Compound & Symmetry & Case & Method & Volume [A^3/atom] \\
\hline
SnGeC$_{14}$ & No. 115 & - & PET-OMAD-S (machine-learned potential) & 7.5 \\
BiSb$_{3}$SeTe$_{5}$ & No. 160 & +2% equibiaxial strain in (0001) & PBE+D3(BJ) & 31.6 \\